DFT results

## monoclinic HfO2 [P21/c], S on O's site next to Sr on Hf's site, charge 0, on the O site with 3 Hf at 2.04 to 2.14 Å, atom: Sr with 6 O at 2.26 to 2.48 Å and 1 S at 2.72 Å, part of the defect
PBEsol ΔSCF on r2SCAN geometries results
remark: such values missed their lab check, which had only other elements
Sr 3d XPS chemical shift vs. Sr on the Hf site (q = -2): 1.00 eV

## hafnium zirconate [Pc, monoclinic], Sr substitutional on Hf (Sr_Hf), polar orthorhombic phase, Hf and Zr in alternate (001) planes, charge 0, atom: Sr with 8 O at 2.34 to 2.88 Å, part of the defect
HSE06 ΔSCF on r2SCAN geometries results
remark: such values missed their lab check, which had only other elements
Sr 3d XPS chemical shift vs. Sr on the Hf site (q = -2): 1.30 eV

## monoclinic ZrO2 [P21/c], N on O's site next to Sr on Zr's site, charge -1, on the O site with 3 Zr at 2.05 to 2.16 Å, atom: Sr with 6 O at 2.29 to 2.64 Å and 1 N at 2.68 Å, part of the defect
PBEsol ΔSCF on r2SCAN geometries results
remark: such values missed their lab check, which had only other elements
Sr 3d XPS chemical shift vs. Sr on the Zr site (q = -2): 1.19 eV